Computed values

Formula, System, Functional, Remark, ¹⁷O quadrupolar coupling constant C_Q [MHz], Asymmetry parameter η of the electric field gradient tensor
low-density a-InGaZnO4 (ρ = 5.24 g/cm³), "O atom (neighbours Ga at 1.82 Å (which has 4 O), Ga at 1.91 Å (4 O), Ga at 1.92 Å (4 O); 1.84 Å from the defect) at an O vacancy (charge +2; the missing O was bonded to 1 In and 2 Ga; nearest metals Ga at 1.9 Å, Ga at 2.2 Å, In at 2.7 Å, Ga at 3.2 Å and Zn at 3.5 Å)", HSE06 on r2SCAN geometries, such values missed their lab check; a learned potential made the glass, 6.49, 0.15